{"formula": "substitutional In at the Si site 3.3 Å below the Ni/Si-terminated NiSi(010) surface", "case": "axis convention b < a < c", "xc": "rev-vdW-DF2", "height of In above the clean surface's top atoms [Å]": -3.20, "displacement of In from the lattice site [Å]": 0.16, "distance from In to the nearest Ni [Å]": 2.49, "distance from In to the nearest Si [Å]": 2.81, "Bader charge of In [e]": 0.51, "largest displacement of a host atom [Å]": 0.33}
{"formula": "Pca2₁ HfO2 with 6.25% La on cation sites and compensating vacancies on 1.56% of O sites, dopants filling adjacent cation planes perpendicular to the b axis in turn", "case": "Hf30La2O63 cell at zero stress, coherent polarization reversal in which polar layers become spacers and vice versa", "xc": "r2SCAN+rVV10", "remark": "not checked against measurements", "energy of the reversed state relative to the start, with the dopants left in place [meV per formula unit]": 16.6, "spontaneous polarization (half the charge switched along c) [μC/cm²]": 48.5}
{"formula": "subsurface interstitial H under the TiN(100) surface", "case": "the most weakly bound atom of an adsorbed layer of 9.8 H atoms/nm² (7 per cell), with the others left on the surface, most stable site 2.15 to 4.3 Å deep", "xc": "BEEF-vdW on rescaled rev-vdW-DF2 geometries", "remark": "the same calculation in rev-vdW-DF2 missed its lab check on pure metals; reference state: metastable, as a structure with two adatoms bonded lies lower", "energy relative to H on the surface [eV]": 1.95}
{"formula": "CHOH* → HCO* + H* on the Si-terminated Mo5Si3(110) surface", "xc": "optB88-vdW//rev-vdW-DF2", "remark": "not checked against measurements", "reaction energy (each species adsorbed separately) [eV]": -0.76}
{"formula": "adsorbed AlH(CH3)2 splitting into adsorbed AlH(CH3) and adsorbed CH3 on the Al-terminated (110) facet of Al3Ta, precovered with 3.6 N(CH3)2 nm⁻²", "case": "periodic surface cell of 1.4 square nanometres", "xc": "rev-vdW-DF2", "remark": "this method missed its lab check on clean surfaces' barriers; the layer rearranges into a higher form than its reference, and a lower one may exist; any barrier to entering the layer is left out; only an estimate, as no saddle converged", "energy of the transition state relative to the gas-phase reactant [eV]": -0.83}
{"formula": "rupture of the Si–N linkage of Si(NH2)2(OH)–NH2 (a molecular model of silicon nitride) by HF and H3O⁺ acting together in water", "case": "explicit solvation by 3 extra waters, 1 molar etchant in preassociated form, associative channel, distinct from the lowest channel identified", "xc": "LC-ωPBE-D3(BJ)/SMD//B3LYP-D4", "remark": "this method missed its lab check; ωB97M-V's Si-N barriers are far below those from measured etch rates", "Gibbs energy barrier at 25 °C (largest rise from the reactants or any minimum reached first) [kJ/mol]": 46.4}
{"formula": "alpha-alumina", "sg": "R-3c", "case": "hafnium–yttrium defect pair (Hf_Al–Y_Al), charge 0, spin 1/2, about C3 symmetry, nucleus: Al with 6 O at 1.82 to 1.99 Å, 2.9 Å from the atom with the most spin, mean of 3 alike", "xc": "PBEsol on HSE06 geometries", "quadrupole coupling eQVzz/h of ²⁷Al [MHz]": 3.63, "net spin on the atom (in its Voronoi cell) [electrons]": 0.003}
{"formula": "shorted metal-ferroelectric-metal structure of Pca2_1 Hf0.5Zr0.5O2(001) with W(110) as top and bottom electrodes", "case": "8 cation planes thick, ordered alloy, bcc W strained to fit the film, single domain, polarization counted from cubic fluorite, with Si in place of all the outermost cations at its top interface, polarized away from the top interface", "xc": "LDA on r2SCAN+rVV10 geometries", "remark": "not checked against measurements; an interface reacted", "out-of-plane electric field in the film (negative if it opposes the polarization) [MV/cm]": 0.7}
{"formula": "amorphous HfO2 on amorphous InGaZn4O7", "case": "O vacancy (charge +2; 3.7 Å into the amorphous HfO2 from the interface; nearest its centre are O at 0.6 Å, Hf at 1.9 Å and Hf at 2.1 Å) in a stack", "xc": "PBEsol on HSE06 geometries", "remark": "atoms' shifts narrowly missed their lab check; one small model of the interface; includes a wider rearrangement of the stack; atoms move off their sites; the defect has rebonded away from its first site", "initial-state O 1s binding-energy shift caused by the defect (one atom 2.7 Å from the defect's centre) [eV]": 0.54, "initial-state O 1s binding-energy shift caused by the defect (one atom 2.8 Å from the defect's centre) [eV]": 0.27, "initial-state O 1s binding-energy shift caused by the defect (one atom 2.9 Å from the defect's centre) [eV]": 0.24, "initial-state O 1s binding-energy shift caused by the defect (one atom 3.1 Å from the defect's centre) [eV]": 0.42, "initial-state O 1s binding-energy shift caused by the defect (one atom 3.3 Å from the defect's centre) [eV]": 0.04, "initial-state Hf 4f binding-energy shift caused by the defect (one atom 3.4 Å from the defect's centre) [eV]": 0.27}
{"formula": "amorphous ternary oxide containing indium and gallium in a mole ratio of 1 to 2", "case": "O atom (bonded to 2 In and 2 Ga; 3.08 Å from the defect) at an O vacancy (charge 0; the missing O was bonded to 1 In and 2 Ga; nearest metals In at 1.7 Å, Ga at 1.8 Å, Ga at 2.8 Å, Ga at 3.1 Å and In at 3.3 Å)", "xc": "HSE06 on r2SCAN geometries", "remark": "such values missed their lab check; a learned potential made the glass; includes a lasting rearrangement of the glass", "quadrupole coupling C_Q of ¹⁷O [MHz]": 5.26}
{"formula": "h-boron nitride", "sg": "P63/mmc", "case": "oxygen–vacancy defect pair (O_N–V_B), at the measured lattice, charge 0, spin 1, about C2v symmetry, nucleus: B with 3 N at 1.44 to 1.45 Å, 3.7 Å from the atom with the most spin, mean of 2 alike, the higher in isotropic coupling's size of 2 such", "xc": "DFT-HSE06", "quadrupole coupling eQVzz/h of ¹¹B [MHz]": 3.70, "field-gradient asymmetry η": 0.01, "net spin on the atom (in its Voronoi cell) [electrons]": 0.007, "net s spin on the atom (in its PAW sphere) [electrons]": 0.002, "net p spin on the atom (in its PAW sphere) [electrons]": 0.005}
{"formula": "C substituting for O, with H added, near the a-HfO2/a-InGa3Zn2O8 interface", "case": "distance from interface 2 into the amorphous InGa3Zn2O8: 6.8 Å", "xc": "DFT-HSE06", "remark": "one site in one model; the defect moves or rebonds away from this site; an unsure charge correction; includes a wider rearrangement of the stack; not checked against measurements", "binding energy (positive if bound) relative to interstitial H 4.9 Å into the amorphous InGa3Zn2O8 (Fermi level at the CBM of amorphous InGa3Zn2O8) [eV]": -0.10}